Computed values

rock-salt ZnO with 4 Be for Zn in 16 formula units (one quasi-random cell, stress-free) was studied in LDA (remark: not checked against measurements; the rock-salt cell is probably only metastable; the rock-salt cell is far from its ideal form; functionals give different forms of the rock-salt cell), where its energy relative to 0.75 wurtzite ZnO + 0.25 wurtzite BeO equals 415.8 meV per formula unit.